(11-20)-oriented 180° domain wall in Al0.417In0.583N with the wurtzite structure, armchair domain wall, single random-alloy snapshot (240 sites); r2SCAN+rVV10 (remark: not checked against measurements); domain wall energy: 298 mJ/m²; average barrier to domain-wall displacement by one step with the wall constrained to stay planar: 285 mJ/m²
amorphous multicomponent oxide with In, Ga and Zn cations in a mole ratio of 3:1:2, O atom (of a hydroxyl; neighbours Zn at 1.99 Å (which has 4 O), In at 2.16 Å (6 O), Ga at 2.30 Å (5 O); H at 0.973 Å; 0.97 Å from the defect) at interstitial H (charge +1; as a hydroxyl; nearest metals Zn at 2.5 Å, In at 2.7 Å, Ga at 2.8 Å, Ga at 3.0 Å and In at 3.1 Å); LAK ΔSCF on r2SCAN geometries (remark: a learned potential made the glass; the structure isn't a minimum in HSE06; without the cell's charged background, about 0.2 eV higher per unit of positive charge); oxygen 1s core-level binding energy minus its mean value in the film without defects: 1.91 eV
Ti(CH3)Cl2* → TiCl2* + CH3* on Si-terminated C54-TiSi2(111); optB88-vdW//rev-vdW-DF2 (remark: this method puts whole depositions too far uphill; a pose that displaces a surface atom is lower); reaction energy relative to isolated adsorbed species, without coadsorbate interactions: -0.49 eV
the reaction Al(C2H5)3* → Al(C2H5)2* + C2H5* on Al/Ni-terminated NiAl(110); r2SCAN+rVV10//rev-vdW-DF2 (remark: this method puts whole depositions too far uphill); reaction energy relative to isolated adsorbed species, without coadsorbate interactions: -0.06 eV